r²SCAN+rVV10 shifted to the HSE06 gap gives Cs2AuCl (Cmcm) a computed absorption edge offset above E_g of 0.66 eV, a direct optical absorption onset E_onset at 10 μm⁻¹ of 1.72 eV, a direct absorption coefficient at 589 nm of 11 per μm and an ideal solar conversion efficiency of a 0.5 micron thick PV cell without phonon-assisted absorption of 16.0 %.
r²SCAN shifted to the HSE06 gap gives orthorhombic LiMgP (Pnma, #62) a computed absorption edge offset above E_g of 1.27 eV, a direct optical absorption onset E_onset at 10 μm⁻¹ of 3.86 eV, a direct absorption coefficient at 589 nm of 0.00 per μm and an ideal solar conversion efficiency of a 0.5 micron thick PV cell without phonon-assisted absorption of 1.9 %.
r²SCAN+rVV10 shifted to the HSE06 gap predicts that monoclinic FrEuPS4 (P21/m, #11) has a computed absorption edge offset above E_g of 0.22 eV, a direct optical absorption onset E_onset at 10 μm⁻¹ of 5.44 eV, a direct absorption coefficient at 589 nm of 0.00 per μm and an ideal solar conversion efficiency of a 0.5 micron thick PV cell without phonon-assisted absorption of 15.0 %.
r²SCAN+rVV10 shifted to the HSE06 gap predicts that K2EuGeSe5 (P21/c) has a computed absorption edge offset above E_g of 0.10 eV, a direct optical absorption onset E_onset at 10 μm⁻¹ of 1.87 eV, a direct absorption coefficient at 589 nm of 12 per μm and an ideal solar conversion efficiency of a 0.5 micron thick PV cell without phonon-assisted absorption of 24.3 %.